Relaxed structures from a DFT study of these cases:
- tetrakis(dimethylamido)hafnium adsorbed on a full inhibitor layer of (dimethylamino)trimethylsilane (bound by SiMe3(NMe2) + H* → SiC3H9* + C2H7N; 2.3 per nm²) on hydroxylated rutile SnO2(110), with 4.7 terminal OH and 4.7 bridging OH per nm²
- the reaction O-[C3H9Si]* + Hf(NMe2)4 → O-Hf(NMe2)3* + [C3H9Si]NMe2 (Hf(NMe2)4 = tetrakis(dimethylamido)hafnium) at a full inhibitor layer of (dimethylamino)trimethylsilane (bound by SiMe3(NMe2) + H* → SiC3H9* + C2H7N; 2.3 per nm²) on hydroxylated rutile SnO2(110), with 4.7 terminal OH and 4.7 bridging OH per nm²
- the reaction O-H* + Hf(NMe2)4 → O-Hf(NMe2)3* + HNMe2 (Hf(NMe2)4 = tetrakis(dimethylamido)hafnium) at a full inhibitor layer of (dimethylamino)trimethylsilane (bound by SiMe3(NMe2) + H* → SiC3H9* + C2H7N; 2.3 per nm²) on hydroxylated rutile SnO2(110), with 4.7 terminal OH and 4.7 bridging OH per nm²
- tetrakis(dimethylamido)hafnium adsorbed on a full inhibitor layer of (dimethylamino)trimethylsilane (bound by SiMe3(NMe2) + H* → SiC3H9* + C2H7N; 2.3 per nm²), less one molecule per cell, on hydroxylated rutile SnO2(110), with 4.7 terminal OH and 4.7 bridging OH per nm²
- the reaction O-H* + Hf(NMe2)4 → O-Hf(NMe2)3* + HNMe2 (Hf(NMe2)4 = tetrakis(dimethylamido)hafnium) at a full inhibitor layer of (dimethylamino)trimethylsilane (bound by SiMe3(NMe2) + H* → SiC3H9* + C2H7N; 2.3 per nm²), less one molecule per cell, on hydroxylated rutile SnO2(110), with 4.7 terminal OH and 4.7 bridging OH per nm²
- the reaction O-[C3H9Si]* + Hf(NMe2)4 → O-Hf(NMe2)3* + [C3H9Si]NMe2 (Hf(NMe2)4 = tetrakis(dimethylamido)hafnium) at a full inhibitor layer of (dimethylamino)trimethylsilane (bound by SiMe3(NMe2) + H* → SiC3H9* + C2H7N; 2.3 per nm²), less one molecule per cell, on hydroxylated rutile SnO2(110), with 4.7 terminal OH and 4.7 bridging OH per nm²

They can include metastable forms and reference structures, such as a clean host or a free molecule. Learned potentials proposed many of the starting structures, and made any amorphous part.

A slab (C14H64HfN4O108Si2Sn48), relaxed in r2SCAN+rVV10 with the first 90 atoms held:
241
Lattice="11.7086 0 0 4.0184 10.9974 0 0 0 35" pbc="T T F"
H 0.828 0.143 6.003
H 3.453 1.976 6.006
H 6.062 3.806 6
H 8.692 5.643 6.003
H 11.317 7.475 6.007
H 13.927 9.304 6.001
O 2.922 1.295 6.444
O 5.537 3.125 6.444
O 8.164 4.962 6.444
O 10.786 6.794 6.445
O 13.402 8.622 6.445
O 4.319 10.459 6.444
H 6.565 1.755 6.693
H 9.187 3.588 6.692
H 11.807 5.422 6.694
H 2.718 7.256 6.695
H 5.341 9.089 6.694
H 7.963 10.921 6.693
O 7.095 1.01 7.107
O 9.716 2.843 7.107
O 12.337 4.676 7.109
O 3.249 6.51 7.108
O 5.871 8.343 7.108
O 8.492 10.176 7.108
O 9.669 0.12 8.24
O 12.29 1.953 8.241
O 3.202 3.786 8.242
O 5.824 5.619 8.24
O 8.445 7.452 8.241
O 11.066 9.284 8.242
Sn 2.659 1.777 8.392
Sn 5.279 3.61 8.392
Sn 7.901 5.443 8.391
Sn 10.522 7.275 8.392
Sn 13.143 9.109 8.392
Sn 4.056 10.942 8.392
Sn 8.5 1.793 8.464
Sn 11.122 3.626 8.466
Sn 2.034 5.459 8.466
Sn 4.655 7.292 8.465
Sn 7.277 9.125 8.466
Sn 9.898 10.958 8.466
O 4.719 1.633 8.638
O 7.339 3.466 8.635
O 9.961 5.299 8.638
O 12.582 7.132 8.639
O 3.494 8.965 8.635
O 6.116 10.798 8.637
O 7.262 0.776 9.745
O 9.883 2.609 9.745
O 12.504 4.442 9.746
O 3.417 6.274 9.745
O 6.038 8.107 9.745
O 8.659 9.94 9.746
O 11.658 0.071 10.449
O 2.571 1.904 10.45
O 5.192 3.738 10.449
O 7.813 5.571 10.449
O 10.434 7.403 10.45
O 13.055 9.236 10.45
Sn 1.314 0.911 11.747
O 5.114 1.058 11.712
Sn 3.936 2.744 11.747
O 7.735 2.891 11.712
Sn 6.556 4.577 11.747
O 10.356 4.724 11.713
Sn 9.178 6.41 11.747
O 12.977 6.557 11.713
Sn 11.799 8.243 11.747
O 3.89 8.39 11.713
Sn 14.42 10.076 11.748
O 6.511 10.223 11.714
Sn 7.173 0.905 11.802
Sn 9.794 2.737 11.802
Sn 12.415 4.57 11.802
Sn 3.328 6.403 11.802
Sn 5.949 8.236 11.802
Sn 8.57 10.069 11.802
O 9.226 0.759 11.857
O 11.847 2.592 11.857
O 2.76 4.425 11.857
O 5.381 6.258 11.858
O 8.002 8.091 11.858
O 10.623 9.924 11.857
O 2.657 1.782 13.054
O 5.278 3.615 13.054
O 7.899 5.448 13.054
O 10.52 7.281 13.055
O 13.141 9.114 13.055
O 4.054 10.947 13.054
O 12.36 4.64 13.849
O 3.279 6.477 13.846
O 7.121 0.975 13.854
O 9.742 2.81 13.851
O 5.901 8.311 13.851
O 8.52 10.142 13.852
O 9.643 0.166 15.049
O 12.262 1.998 15.045
O 3.174 3.83 15.046
O 5.798 5.666 15.048
O 8.417 7.495 15.047
O 11.036 9.331 15.049
Sn 11.696 0.02 15.098
Sn 2.606 1.853 15.099
Sn 5.229 3.686 15.096
Sn 7.85 5.519 15.101
Sn 13.707 5.512 15.145
Sn 10.469 7.352 15.098
Sn 13.09 9.186 15.095
Sn 5.84 0.013 15.165
O 4.664 1.7 15.193
Sn 8.468 1.847 15.158
O 7.289 3.533 15.2
Sn 11.082 3.676 15.16
O 9.908 5.364 15.197
O 12.529 7.198 15.193
Sn 4.622 7.348 15.155
O 3.441 9.031 15.192
Sn 7.246 9.179 15.159
O 6.064 10.864 15.201
O 12.454 4.516 16.45
O 3.368 6.34 16.443
O 7.209 0.857 16.459
O 9.833 2.679 16.467
O 5.989 8.189 16.459
O 8.606 10.008 16.469
O 12.993 9.323 17.15
O 11.612 0.151 17.157
O 2.511 1.983 17.159
O 5.148 3.808 17.151
O 7.76 5.652 17.164
O 10.378 7.479 17.156
O 5.045 1.114 18.232
O 3.827 8.451 18.225
O 7.704 2.964 18.301
O 10.299 4.781 18.268
O 12.93 6.626 18.257
O 6.473 10.287 18.323
Sn 1.283 0.961 18.44
Sn 3.903 2.797 18.425
Sn 6.523 4.627 18.436
Sn 9.145 6.461 18.439
Sn 11.765 8.297 18.425
Sn 14.384 10.128 18.423
Sn 7.114 0.987 18.506
Sn 9.752 2.801 18.539
Sn 12.363 4.648 18.496
Sn 3.278 6.477 18.492
Sn 5.892 8.307 18.512
Sn 8.522 10.139 18.544
O 9.191 0.799 18.672
O 11.83 2.637 18.683
O 2.732 4.471 18.668
O 5.352 6.296 18.651
O 7.971 8.134 18.694
O 10.595 9.967 18.682
O 2.683 1.76 19.8
O 5.313 3.572 19.782
O 7.926 5.415 19.808
O 10.563 7.236 19.787
O 13.171 9.08 19.783
O 4.09 10.895 19.788
H 3.216 1.026 20.216
H 5.848 2.798 20.173
H 8.441 4.685 20.241
H 11.106 6.477 20.178
H 13.702 8.337 20.196
H 4.609 10.118 20.179
O 6.728 1.461 20.433
O 12.102 5.175 20.437
O 3.05 6.984 20.447
O 5.488 8.719 20.449
O 9.551 3.239 20.491
O 8.312 10.659 20.491
H 6.08 0.817 20.762
H 4.854 8.055 20.769
H 11.588 4.494 20.892
H 2.543 6.307 20.916
H 8.561 0.381 21.545
H 7.546 7.749 21.588
H 10.317 0.218 21.72
H 3.946 4.119 21.703
H 9.3 7.906 21.777
H 2.21 4.485 21.876
H 12.088 7.757 21.866
Si 9.642 2.58 22.007
C 9.431 0.731 22.098
H 12.117 2.484 22.071
Si 8.209 10.096 22.051
C 8.333 8.244 22.157
C 3.062 3.987 22.343
H 5.747 10.403 22.269
H 2.832 2.912 22.355
H 7.336 3.212 22.569
H 13.622 8.282 22.586
H 10.607 10.54 22.62
C 11.346 2.914 22.72
H 2.603 0.859 22.778
C 12.597 7.98 22.816
C 6.631 10.763 22.797
H 11.589 3.967 22.885
H 5.585 0.939 23.023
C 8.315 3.452 22.992
H 8.439 4.539 22.965
C 9.633 10.843 23.014
H 9.304 0.446 23.148
H 10.665 6.157 23.101
H 5.46 8.144 23.11
H 8.255 7.925 23.201
H 12.082 8.85 23.252
H 11.437 2.41 23.688
N 3.29 4.49 23.677
H 5.567 6.465 23.661
N 12.572 6.839 23.707
H 5.272 3.754 23.813
H 6.544 10.458 23.844
H 8.314 3.141 24.04
C 11.212 6.454 24.011
C 5.333 7.484 23.978
H 3.686 9.613 24.1
H 9.588 10.51 24.056
C 4.319 3.734 24.364
H 4.031 2.678 24.482
H 10.646 7.283 24.463
N 3.992 7.555 24.514
Hf 2.555 6.138 24.618
H 11.185 5.609 24.706
H 6.083 7.788 24.725
C 3.632 8.895 24.932
H 14.312 8.922 25.317
H 4.503 4.141 25.364
H 4.29 9.264 25.732
H 12.808 3.975 25.811
N 2.195 5.609 26.555
C 13.093 4.428 26.768
H 1.927 3.659 27.338
H 12.167 4.652 27.318
H 3.246 7.086 27.603
C 2.632 6.204 27.796
H 3.234 5.501 28.392
H 13.492 6.513 28.425

A slab (C14H64HfN4O108Si2Sn48), relaxed in r2SCAN+rVV10 with the first 90 atoms held:
241
Lattice="11.7086 0 0 4.0184 10.9974 0 0 0 35" pbc="T T F"
H 0.828 0.143 6.003
H 3.453 1.976 6.006
H 6.062 3.806 6
H 8.692 5.643 6.003
H 11.317 7.475 6.007
H 13.927 9.304 6.001
O 2.922 1.295 6.444
O 5.537 3.125 6.444
O 8.164 4.962 6.444
O 10.786 6.794 6.445
O 13.402 8.622 6.445
O 4.319 10.459 6.444
H 6.565 1.755 6.693
H 9.187 3.588 6.692
H 11.807 5.422 6.694
H 2.718 7.256 6.695
H 5.341 9.089 6.694
H 7.963 10.921 6.693
O 7.095 1.01 7.107
O 9.716 2.843 7.107
O 12.337 4.676 7.109
O 3.249 6.51 7.108
O 5.871 8.343 7.108
O 8.492 10.176 7.108
O 9.669 0.12 8.24
O 12.29 1.953 8.241
O 3.202 3.786 8.242
O 5.824 5.619 8.24
O 8.445 7.452 8.241
O 11.066 9.284 8.242
Sn 2.659 1.777 8.392
Sn 5.279 3.61 8.392
Sn 7.901 5.443 8.391
Sn 10.522 7.275 8.392
Sn 13.143 9.109 8.392
Sn 4.056 10.942 8.392
Sn 8.5 1.793 8.464
Sn 11.122 3.626 8.466
Sn 2.034 5.459 8.466
Sn 4.655 7.292 8.465
Sn 7.277 9.125 8.466
Sn 9.898 10.958 8.466
O 4.719 1.633 8.638
O 7.339 3.466 8.635
O 9.961 5.299 8.638
O 12.582 7.132 8.639
O 3.494 8.965 8.635
O 6.116 10.798 8.637
O 7.262 0.776 9.745
O 9.883 2.609 9.745
O 12.504 4.442 9.746
O 3.417 6.274 9.745
O 6.038 8.107 9.745
O 8.659 9.94 9.746
O 11.658 0.071 10.449
O 2.571 1.904 10.45
O 5.192 3.738 10.449
O 7.813 5.571 10.449
O 10.434 7.403 10.45
O 13.055 9.236 10.45
Sn 1.314 0.911 11.747
O 5.114 1.058 11.712
Sn 3.936 2.744 11.747
O 7.735 2.891 11.712
Sn 6.556 4.577 11.747
O 10.356 4.724 11.713
Sn 9.178 6.41 11.747
O 12.977 6.557 11.713
Sn 11.799 8.243 11.747
O 3.89 8.39 11.713
Sn 14.42 10.076 11.748
O 6.511 10.223 11.714
Sn 7.173 0.905 11.802
Sn 9.794 2.737 11.802
Sn 12.415 4.57 11.802
Sn 3.328 6.403 11.802
Sn 5.949 8.236 11.802
Sn 8.57 10.069 11.802
O 9.226 0.759 11.857
O 11.847 2.592 11.857
O 2.76 4.425 11.857
O 5.381 6.258 11.858
O 8.002 8.091 11.858
O 10.623 9.924 11.857
O 2.657 1.782 13.054
O 5.278 3.615 13.054
O 7.899 5.448 13.054
O 10.52 7.281 13.055
O 13.141 9.114 13.055
O 4.054 10.947 13.054
O 9.744 2.811 13.849
O 3.279 6.476 13.849
O 8.52 10.143 13.849
O 7.121 0.976 13.851
O 12.363 4.641 13.851
O 5.898 8.308 13.851
O 9.641 0.165 15.045
O 12.262 1.999 15.041
O 3.175 3.829 15.045
O 5.798 5.665 15.047
O 8.419 7.495 15.044
O 11.036 9.331 15.044
Sn 11.695 0.021 15.098
Sn 2.606 1.852 15.097
Sn 5.229 3.686 15.094
Sn 7.85 5.52 15.099
Sn 10.471 7.352 15.099
Sn 13.09 9.185 15.098
Sn 5.84 0.012 15.162
O 4.664 1.699 15.19
Sn 8.469 1.847 15.153
O 7.289 3.533 15.196
Sn 11.085 3.678 15.162
O 9.908 5.365 15.194
Sn 13.709 5.511 15.153
O 12.53 7.198 15.194
Sn 4.619 7.346 15.162
O 3.441 9.032 15.187
Sn 7.245 9.178 15.154
O 6.064 10.863 15.197
O 7.21 0.857 16.454
O 9.832 2.678 16.461
O 12.453 4.52 16.457
O 3.365 6.339 16.454
O 5.995 8.186 16.455
O 8.607 10.005 16.463
O 5.149 3.806 17.146
O 11.608 0.157 17.153
O 2.508 1.986 17.155
O 7.76 5.654 17.161
O 10.382 7.481 17.158
O 12.986 9.324 17.152
O 5.044 1.113 18.226
O 3.829 8.459 18.185
O 7.702 2.964 18.298
O 10.292 4.78 18.254
O 12.933 6.627 18.281
O 6.475 10.294 18.309
Sn 1.279 0.963 18.436
Sn 3.902 2.797 18.416
Sn 6.523 4.627 18.428
Sn 9.144 6.462 18.437
Sn 11.765 8.296 18.437
Sn 14.384 10.126 18.423
Sn 7.114 0.985 18.499
Sn 9.751 2.801 18.531
Sn 12.363 4.65 18.509
Sn 3.277 6.486 18.518
Sn 5.888 8.313 18.506
Sn 8.521 10.138 18.536
O 5.356 6.296 18.649
O 9.19 0.8 18.669
O 11.827 2.637 18.675
O 2.734 4.476 18.67
O 7.968 8.136 18.695
O 10.592 9.967 18.684
O 2.683 1.765 19.796
O 5.311 3.567 19.772
O 7.921 5.414 19.806
O 10.558 7.227 19.791
O 13.173 9.079 19.787
O 4.091 10.899 19.783
H 3.217 1.029 20.205
H 5.846 2.795 20.165
H 8.439 4.684 20.233
H 11.098 6.456 20.174
H 13.714 8.335 20.204
H 4.62 10.119 20.167
O 6.727 1.455 20.427
O 12.034 5.13 20.446
O 3.107 7.107 20.433
O 5.466 8.735 20.435
O 9.555 3.242 20.486
O 8.307 10.66 20.484
H 4.748 8.118 20.684
H 6.078 0.811 20.752
H 11.439 4.46 20.815
H 3.249 4.12 21.196
H 3.09 6.48 21.207
H 5.271 5.619 21.392
H 8.614 0.334 21.463
H 7.475 7.795 21.63
H 10.357 0.245 21.773
H 9.233 7.905 21.813
H 11.936 7.623 21.902
Si 9.564 2.578 22.003
C 9.423 0.722 22.078
Si 8.187 10.128 22.05
C 8.277 8.275 22.192
H 12.031 2.55 22.259
C 3.132 4.255 22.275
H 5.725 10.342 22.334
H 7.208 3.114 22.477
H 2.067 4.143 22.488
C 5.031 5.729 22.457
H 13.469 8.26 22.512
H 2.514 0.901 22.6
H 10.583 10.61 22.609
N 3.601 5.568 22.704
C 11.2 2.99 22.823
H 3.681 3.439 22.772
H 5.364 6.724 22.763
C 12.45 7.971 22.809
C 6.605 10.819 22.769
C 8.163 3.401 22.923
H 11.39 4.061 22.933
H 8.243 4.492 22.881
H 5.534 0.977 23.043
H 5.628 4.982 23
C 9.606 10.882 23.016
H 9.226 0.438 23.117
H 11.948 8.888 23.149
H 8.193 7.973 23.24
H 10.555 6.184 23.418
H 11.223 2.55 23.825
N 12.476 6.952 23.84
H 6.577 10.662 23.851
H 8.144 3.109 23.977
H 9.575 10.529 24.052
H 3.971 10.113 24.218
Hf 2.669 6.467 24.338
C 11.155 6.562 24.261
H 5.797 8.36 24.608
H 14.015 9.651 24.608
H 1.669 3.729 24.708
H 10.6 7.413 24.685
N 3.704 8.116 24.869
C 15.058 9.517 24.901
H 11.21 5.779 25.02
H 5.302 6.802 25.282
C 5.074 7.877 25.281
C 2.072 3.851 25.718
H 2.821 3.06 25.872
N 2.638 5.174 25.899
H 15.181 9.936 25.91
H 5.263 8.248 26.3
H 12.955 3.666 26.421
C 3.164 5.355 27.235
H 3.576 6.36 27.352
H 3.961 4.63 27.46
H 2.381 5.223 27.996

A slab (C14H64HfN4O108Si2Sn48), relaxed in r2SCAN+rVV10 with the first 90 atoms held:
241
Lattice="11.7086 0 0 4.0184 10.9974 0 0 0 35" pbc="T T F"
H 0.828 0.143 6.003
H 3.453 1.976 6.006
H 6.062 3.806 6
H 8.692 5.643 6.003
H 11.317 7.475 6.007
H 13.927 9.304 6.001
O 2.922 1.295 6.444
O 5.537 3.125 6.444
O 8.164 4.962 6.444
O 10.786 6.794 6.445
O 13.402 8.622 6.445
O 4.319 10.459 6.444
H 6.565 1.755 6.693
H 9.187 3.588 6.692
H 11.807 5.422 6.694
H 2.718 7.256 6.695
H 5.341 9.089 6.694
H 7.963 10.921 6.693
O 7.095 1.01 7.107
O 9.716 2.843 7.107
O 12.337 4.676 7.109
O 3.249 6.51 7.108
O 5.871 8.343 7.108
O 8.492 10.176 7.108
O 9.669 0.12 8.24
O 12.29 1.953 8.241
O 3.202 3.786 8.242
O 5.824 5.619 8.24
O 8.445 7.452 8.241
O 11.066 9.284 8.242
Sn 2.659 1.777 8.392
Sn 5.279 3.61 8.392
Sn 7.901 5.443 8.391
Sn 10.522 7.275 8.392
Sn 13.143 9.109 8.392
Sn 4.056 10.942 8.392
Sn 8.5 1.793 8.464
Sn 11.122 3.626 8.466
Sn 2.034 5.459 8.466
Sn 4.655 7.292 8.465
Sn 7.277 9.125 8.466
Sn 9.898 10.958 8.466
O 4.719 1.633 8.638
O 7.339 3.466 8.635
O 9.961 5.299 8.638
O 12.582 7.132 8.639
O 3.494 8.965 8.635
O 6.116 10.798 8.637
O 7.262 0.776 9.745
O 9.883 2.609 9.745
O 12.504 4.442 9.746
O 3.417 6.274 9.745
O 6.038 8.107 9.745
O 8.659 9.94 9.746
O 11.658 0.071 10.449
O 2.571 1.904 10.45
O 5.192 3.738 10.449
O 7.813 5.571 10.449
O 10.434 7.403 10.45
O 13.055 9.236 10.45
Sn 1.314 0.911 11.747
O 5.114 1.058 11.712
Sn 3.936 2.744 11.747
O 7.735 2.891 11.712
Sn 6.556 4.577 11.747
O 10.356 4.724 11.713
Sn 9.178 6.41 11.747
O 12.977 6.557 11.713
Sn 11.799 8.243 11.747
O 3.89 8.39 11.713
Sn 14.42 10.076 11.748
O 6.511 10.223 11.714
Sn 7.173 0.905 11.802
Sn 9.794 2.737 11.802
Sn 12.415 4.57 11.802
Sn 3.328 6.403 11.802
Sn 5.949 8.236 11.802
Sn 8.57 10.069 11.802
O 9.226 0.759 11.857
O 11.847 2.592 11.857
O 2.76 4.425 11.857
O 5.381 6.258 11.858
O 8.002 8.091 11.858
O 10.623 9.924 11.857
O 2.657 1.782 13.054
O 5.278 3.615 13.054
O 7.899 5.448 13.054
O 10.52 7.281 13.055
O 13.141 9.114 13.055
O 4.054 10.947 13.054
O 5.902 8.301 13.847
O 8.518 10.148 13.849
O 7.124 0.983 13.858
O 9.747 2.82 13.863
O 12.364 4.632 13.861
O 3.275 6.464 13.851
O 9.644 0.175 15.043
O 11.03 9.33 15.044
Sn 11.689 0.016 15.102
Sn 2.602 1.85 15.09
O 12.256 1.995 15.066
Sn 5.23 3.683 15.088
O 3.172 3.829 15.059
Sn 7.857 5.519 15.096
O 5.801 5.665 15.063
Sn 4.615 7.341 15.145
Sn 10.475 7.354 15.106
O 8.423 7.497 15.062
Sn 7.243 9.179 15.14
Sn 13.091 9.186 15.085
Sn 5.844 0.015 15.161
O 4.661 1.697 15.197
Sn 8.475 1.854 15.169
O 7.292 3.536 15.203
Sn 11.09 3.682 15.177
O 9.916 5.37 15.214
Sn 13.7 5.505 15.161
O 12.528 7.192 15.193
O 3.447 9.028 15.181
O 6.056 10.861 15.206
O 5.987 8.184 16.443
O 7.213 0.858 16.464
O 9.833 2.721 16.499
O 12.443 4.532 16.501
O 3.35 6.354 16.457
O 8.593 10.006 16.457
O 2.486 1.98 17.145
O 5.151 3.8 17.138
O 13.008 9.305 17.105
O 11.577 0.128 17.178
O 7.807 5.634 17.166
O 10.417 7.468 17.189
O 5.045 1.107 18.229
O 7.699 2.964 18.301
O 3.835 8.433 18.292
O 6.45 10.264 18.322
Sn 1.254 0.945 18.415
Sn 3.909 2.775 18.391
Sn 6.531 4.62 18.415
O 10.366 4.813 18.442
Sn 9.157 6.475 18.45
O 12.952 6.606 18.399
Sn 7.128 0.97 18.512
Sn 3.289 6.465 18.505
Sn 5.889 8.285 18.477
Sn 11.799 8.336 18.452
Sn 8.504 10.143 18.516
Sn 14.337 10.102 18.471
Sn 9.744 2.822 18.571
Sn 12.409 4.642 18.577
O 5.363 6.28 18.594
O 9.202 0.841 18.686
O 2.754 4.448 18.669
O 7.966 8.136 18.721
O 10.546 9.969 18.664
O 11.829 2.649 18.777
O 2.685 1.688 19.727
O 13.105 9.152 19.715
O 5.311 3.571 19.766
O 7.908 5.441 19.803
O 10.545 7.281 19.829
O 4.075 10.9 19.811
H 3.222 0.957 20.151
H 5.842 2.806 20.16
H 8.427 4.683 20.206
H 4.571 10.149 20.226
H 11.066 6.59 20.285
O 6.706 1.404 20.437
O 5.39 8.533 20.441
O 9.378 3.313 20.501
O 8.246 10.659 20.495
O 3.295 6.643 20.569
H 6.015 0.781 20.712
O 12.48 5.163 20.711
H 4.031 7.279 20.731
H 6.134 8.434 21.044
H 2.633 3.43 21.102
H 11.904 4.542 21.181
H 13.308 8.334 21.199
H 7.698 7.622 21.595
H 9.363 8.086 21.673
H 11.451 9.3 21.654
H 11.196 1.236 21.776
H 4.131 2.788 21.788
H 1.752 0.193 22.01
H 12.115 2.707 21.99
C 3.109 3.127 22.03
H 5.34 5.965 22.042
Si 8.041 10.109 22.039
Si 9.612 3.063 22.107
C 8.391 8.278 22.127
H 13.744 10.353 22.074
N 13.225 8.307 22.235
C 11.234 2.167 22.347
H 2.563 2.253 22.416
H 3.399 9.244 22.36
H 8.201 1.065 22.483
H 8.703 5.324 22.457
Hf 2.333 6.056 22.451
H 11.207 7.735 22.475
C 11.807 8.643 22.454
C 14.069 9.458 22.611
H 10.45 5.38 22.719
C 6.309 10.504 22.668
H 5.682 9.619 22.789
H 10.264 10.956 22.844
C 8.288 2.052 22.934
H 7.307 2.526 22.856
C 9.551 4.775 22.876
N 3.116 4.211 22.958
C 5.321 6.441 23.026
H 6.009 7.297 23.014
C 5.206 0.015 23.165
H 4.942 1.073 23.235
H 8.426 7.94 23.167
H 11.404 1.913 23.396
N 3.988 6.859 23.401
H 11.677 9.155 23.405
H 6.375 10.989 23.647
H 5.739 5.721 23.749
H 13.999 9.643 23.684
H 8.53 1.937 23.996
H 4.789 3.54 24.046
H 12.614 3.827 24.046
H 9.39 4.712 23.955
N 12.763 5.933 24.107
C 3.739 3.837 24.2
H 9.163 10.595 24.175
H 4.647 8.455 24.62
H 3.232 2.971 24.654
C 12.407 4.658 24.715
C 4.026 7.547 24.668
H 12.666 7.955 24.707
H 3.715 4.662 24.913
H 11.343 4.631 24.983
H 11.193 7.028 25.028
C 12.293 6.976 24.994
H 3.029 7.838 24.994
H 4.461 6.912 25.458
H 12.973 4.494 25.645
H 12.632 6.784 26.024
